Nb2Ta2P3N in C2 by PBE (remark: doubtful: it includes the strain energy of another functional's geometry) -> energy of mixing from TaNbP2 and TaNbN2 in the Imm2 structure 207.3 meV/atom